Computed values

We ran PBE0-D3(BJ)//ωB97X-D3(BJ) on the gas-phase dissociative electron attachment e⁻ + InOI → InI⁻ + O (remark: not checked against measurements) and found that its thermodynamic threshold energy at 0 K is 1.49 eV.
When the gas-phase ion-pair formation e⁻ + MoCpCl → MoCp⁺ + Cl⁻ + e⁻ is calculated with PBE0-D3(BJ)//ωB97X-D3(BJ) (remark: not checked against measurements), the thermodynamic threshold energy at 0 K is 7.55 eV.
When the gas-phase dissociative electron attachment e⁻ + TiCl3(NH2) → TiCl2(NH2)⁻ + Cl is calculated with ωB97M-V//ωB97X-D3(BJ) (remark: not checked against measurements; unsure, as CCSD(T) disagrees), the thermodynamic threshold energy at 0 K is 2.48 eV.
When the gas-phase dissociative ionization e⁻ + Si(CH2SiMe3)F3 → Si(CH2SiMe3)F2⁺ (rearranged) + F + 2 e⁻ is calculated with r²SCAN-D4//ωB97X-D3(BJ) (remark: not checked against measurements), the thermodynamic threshold energy at 0 K is 12.50 eV.
We ran r²SCAN-D4//ωB97X-D3(BJ) on the dissociative ionization channel e⁻ + [TaCl5]2(g) → TaCl5⁺(g) + TaCl5(g) + 2 e⁻ (remark: not checked against measurements) and found that its thermodynamic threshold energy at 0 K is 10.69 eV.
When the gas-phase dissociative ionization e⁻ + AsOBr2 → AsOBr⁺ + Br + 2 e⁻ is calculated with r²SCAN-D4//ωB97X-D3(BJ) (remark: not checked against measurements), the thermodynamic threshold energy at 0 K is 11.43 eV.
When the gas-phase dissociative ionization e⁻ + RuCpH(CO)2 → RuCp(CO)2⁺ + H + 2 e⁻ is calculated with PBE0-D3(BJ)//ωB97X-D3(BJ) (remark: not checked against measurements), the thermodynamic threshold energy at 0 K is 10.00 eV.
We ran CCSD(T)//ωB97X-D3(BJ) on the loss of Br⁻ from SeBr3 on gas-phase electron attachment to leave neutral SeBr2 (remark: not checked against measurements) and found that its thermodynamic threshold energy at 0 K is -2.69 eV.
We ran ωB97M-V//ωB97X-D3(BJ) on the gas-phase dissociative electron attachment e⁻ + Zr(SiMe3)Cl3 → Zr(SiMe3)Cl2 + Cl⁻ (remark: not checked against measurements) and found that its thermodynamic threshold energy at 0 K is 1.66 eV.
We ran PBE0-D3(BJ)//ωB97X-D3(BJ) on the gas-phase dissociative ionization e⁻ + RuCp(dmpd) → Ru(dmpd) + Cp⁺ + 2 e⁻ (dmpd: 2,4-dimethylpentadienyl) (remark: not checked against measurements) and found that its thermodynamic threshold energy at 0 K is 13.49 eV.
We ran PBE0-D3(BJ)//ωB97X-D3(BJ) on the gas-phase dissociative electron attachment e⁻ + RhCp(C2H4) → RhCp⁻ + C2H4 (remark: not checked against measurements) and found that its thermodynamic threshold energy at 0 K is 1.22 eV.
We ran PBE0-D3(BJ)//ωB97X-D3(BJ) on the gas-phase dissociative ionization e⁻ + MoO2Cl(OtBu) → MoO2Cl + OtBu⁺ (rearranged) + 2 e⁻ (remark: not checked against measurements) and found that its thermodynamic threshold energy at 0 K is 10.18 eV.
When the H-loss channel forming SnI⁻ in DEA to gaseous SnHI is calculated with PBE0-D3(BJ)//ωB97X-D3(BJ) (remark: not checked against measurements), the thermodynamic threshold energy at 0 K is 0.86 eV.
When the gas-phase dissociative ionization e⁻ + EtPO3H2 → CH2P(O)(OH)2 + CH3⁺ + 2 e⁻ (parent molecule: ethylphosphonic acid) is calculated with B2GP-PLYP-D3(BJ)//ωB97X-D3(BJ) (remark: not checked against measurements), the thermodynamic threshold energy at 0 K is 13.54 eV.
When the gas-phase ion-pair formation e⁻ + c-C5HF7 → C5F7⁺ (SMILES FC1=[C]C(F)(F)C(F)(F)C1(F)F) (rearranged) + H⁻ + e⁻ (parent molecule: 1,3,3,4,4,5,5-heptafluorocyclopentene) is calculated with B2GP-PLYP-D3(BJ)//ωB97X-D3(BJ) (remark: not checked against measurements), the thermodynamic threshold energy at 0 K is 12.49 eV.
We ran CCSD(T)//ωB97X-D3(BJ) on the gas-phase dissociative electron attachment e⁻ + SiMe3(OMe) → SiMe2(OMe)⁻ + CH3 (remark: not checked against measurements) and found that its thermodynamic threshold energy at 0 K is 2.98 eV.